PBEsol gives ordered W0.5Mo0.5O3 (P3m1) (P3m1 order with 33% unlike pairs) an energy relative to the R3m order of -0.625 meV/atom. HSE06 predicts that Be3ZnTe3S (Ima2) has an energy relative to the R3m order of 4.011 meV/atom. LDA gives Cs5AuAsP (R-3m) (R-3m order with 0% unlike pairs) (remark: doubtful: it includes the strain energy of another functional's geometry) an energy relative to the R3m order of 1.230 meV/atom. r2SCAN gives ordered Hg0.5Cd0.5S0.5Te0.25Se0.25 (P1) an energy relative to the R3m order of -8.108 meV/atom. HSE06 gives silver indium selenide (R3m) (Pm order with 50% unlike pairs) (remark: doubtful: it includes the strain energy of another functional's geometry) an energy relative to the R3m order of -0.066 meV/atom. MS1 predicts that ordered InAs0.5Sb0.5 (Ima2) (remark: doubtful: it includes the strain energy of another functional's geometry) has an energy relative to the R3m order of -1.449 meV/atom. HSE06 predicts that ZrPtNi3Pd (Cm) (Cm order with 42% unlike pairs) (remark: doubtful: it includes the strain energy of another functional's geometry) has an energy relative to the R3m order of -5.242 meV/atom.